With DFT-r2SCAN, we obtain for the (11-21) surface of Hf6FeGa2 (P-62m) an E_surf of 1.93 J m-2.
With r2SCAN+rVV10, we obtain for the (0 0 1) surface of Mg2CdZn2Se5 (I-4m2, No. 119) (remark: may be polar) an E_surf of 1.77 J m-2.
With r2SCAN+rVV10, we obtain for the (0 0 1) surface of Hg2SiS4 (I-42m, No. 121) an E_surf of 0.30 J m-2.
Calculations on the (11-26) surface of CdGa4As4S (R3m, No. 160) with DFT-r2SCAN (remark: may be polar) yield an E_surf of 0.89 J m-2.
With DFT-r2SCAN, we obtain for the (1 1 2) surface of Ta5Ga3 (I4/mcm, No. 140) an E_surf of 2.37 J m-2.
Calculations on the (0 1 0) surface of Fe2Pd6Cu (Fmmm, No. 69) with DFT-r2SCAN yield an E_surf of 1.50 J m-2.
With r2SCAN+rVV10, we obtain for the (1 1 1) surface of Cs5P2I2 (Cmce, No. 64) an E_surf of 0.27 J m-2.
Calculations on the (1 0 4) surface of Ni6O7 (P-1, No. 2) with DFT-r2SCAN yield an E_surf of 0.92 J m-2.
With DFT-r2SCAN, we obtain for the (3 3 1) surface of hercynite (FeAl2O4) (remark: may be polar) an E_surf of 1.81 J m-2.
With DFT-r2SCAN, we obtain for the (0 2 1) surface of Ca2Pt4Zn3 (Cmce, No. 64) an E_surf of 1.26 J m-2.
With DFT-r2SCAN, we obtain for the (-114) surface of In3GaAl8Sb12 (P1) an E_surf of 0.58 J m-2.
Calculations on the (11-22) surface of Sc3Tc (P63/mmc, No. 194) with DFT-r2SCAN (remark: perhaps lowered by a distortion) yield an E_surf of 1.19 J m-2.